Calculated properties

crystal & space group & case & theory & remark & result \\
\hline
HfO2 & Pca21 & La on Hf's site, charge +2, spin 3/2, about C1 symmetry, nucleus: O with 2 Hf at 2.09 to 2.10 Å, 1 O at 2.26 Å and 1 La at 2.44 Å, 4.39 Å from the atom with the most spin & r²SCAN on HSE06 geometries & a lower, rearranged state exists; the ground state is unsure; the defect's images may have set the spin's place; the electron may be partly the host's own & quadrupole coupling eQVzz/h of ¹⁷O -6.72 MHz; net spin on the atom (in its Voronoi cell) 0.426 electrons \\
sapphire (aluminium oxide) & - & Pb$_\text{Al}$, charge 0, spin 1/2, about C3 symmetry, nucleus: O with 4 Al at 1.81 to 2.01 Å, 4.21 Å from the atom with the most spin, mean of 3 alike & PBEsol on HSE06 geometries & the sign means little, as η is near 1 & quadrupole coupling eQVzz/h of ¹⁷O -2.07 MHz \\